First-principles data

formula	space group	case	theory	lattice parameter a [Å]	unit-cell parameter c [Å]	mean dopant-site bond length (CN = 4) [Å]	ΔV/V (per-atom volumes) [%]
rhombohedral MgCdSTe	R3m	Cu at the Cd position, 1 in 7	DFT (PBEsol)	4.229	21.32	2.410	-2.900
trigonal In₅AlN₆	P3m1	S at the N position (site 4 of 6), 1 in 24	DFT (PBE)	3.528	17.32	2.483	2.614